First-principles data

r2SCAN with spin–orbit coupling gives conduction-band electrons in AlBMo MAB phase (Cmcm, No. 63) (remark: The undoped crystal's own electrons and holes change the coefficient by 10 μV/K or more up to 10²¹ per cm³ at 300 K, up to 10²¹ at 600 K and up to 10²¹ at 900 K, and the second set's often at heavier doping and lower temperature too. Those values hang on the overlap, and on giving electrons and holes the same relaxation time. r2SCAN can close a real gap. HSE06 gives these bands no gap) a S at carrier concentration 1e+18 cm⁻³ and T = 600 K of -18 uV/K, a S at carrier concentration 1e+19 cm⁻³ and T = 600 K of -18 uV/K, a S at carrier concentration 1e+20 cm⁻³ and T = 600 K of -18 uV/K and a S at carrier concentration 1e+21 cm⁻³ and T = 600 K of -18 uV/K.